With r²SCAN+rVV10, we obtain for single Ir adatom on a free-standing pristine 1H-WSe<sub>2</sub> monolayer (at its adsorption site) an electrons lost by Ir according to Bader charge analysis of -0.12 e, a m<sub>Hirshfeld</sub>(Ir) of 0.62 μB, a total magnetic moment of 1 μB, a nearest-neighbor Ir–Se distance of 2.34 Å and a nearest-neighbor Ir–W distance of 2.70 Å.